Calculated properties

At the GGA-PBEsol level, Hf₂O₈Pb₂Zr in C2/m (under 10 GPa pressure) (remark: doubtful) shows an effective mass of electrons of 1.06 m₀.

At the DFT-LDA level, Te2Se in P63mc shows an effective mass of electrons of 0.11 m₀.

At the WC level, BaNaP in F-43m shows an effective mass of electrons of 0.23 m₀.

According to GLLB-SC, corundum-type In₂S₃ has an effective mass of electrons of 0.11 m₀.

According to r²SCAN, Br₂O₆Sr in C2/c (remark: doubtful: two programs disagree under PBEsol) has an effective mass of electrons of 1.32 m₀.

According to r²SCAN+D3(BJ)-ATM, C₉H₄Cl₃IO in P-1 (under 3 GPa pressure) (remark: doubtful) has an effective mass of electrons of 1.92 m₀.

According to r²SCAN+rVV10, SSb₄Se₃Te₂ in R3m (-3% biaxial strain parallel to (0001), zero out-of-plane strain) (remark: doubtful: the gap is so narrow that the bands may be inverted) has an effective mass of electrons of 0.22 m₀.

According to rev-vdW-DF2, Br₂Cl₂CsLu in R3m (under 0.5 GPa pressure) (remark: doubtful) has an effective mass of electrons of 1.82 m₀.

At the r²SCAN level, Au₂NaRb₃Sb₂ in Pm (in the unit cell of K₃NaAu₂Sb₂) shows an effective mass of electrons of 0.33 m₀.

At the DFT-LDA level, Li4NI in P4/nmm (remark: doubtful: the gap is so narrow that the bands may be inverted) shows an effective mass of electrons of 0.31 m₀.

At the GGA-PBEsol level, Os4Si3Ge3 in C222 (remark: doubtful) shows an effective mass of electrons of 1.64 m₀.

At the r²SCAN level, F₆Li₂Sn in R3 shows an effective mass of electrons of 0.86 m₀.

At the r²SCAN level, GaInO₆Sc₂ in R3 (uniaxial strain ε = +1.5% along [11-20]) shows an effective mass of electrons of 0.43 m₀.

At the r²SCAN level, Ag₃PSe₄ in Pmn2₁ shows an effective mass of electrons of 0.18 m₀.

At the GGA-PBEsol level, Al₅AsP₂Sb₂ in Cm (remark: doubtful: it relaxed to a cell whose proportions differ from the given one's by over 8%) shows an effective mass of electrons of 0.31 m₀.

According to GGA-PBEsol, wurtzite CdSe in P63mc (+2.25% shear strain between [0001] and [11-20]) has an effective mass of electrons of 0.05 m₀. In experiments on unstrained CdSe (P63mc), the electron mass is 0.13 m_e (mean value).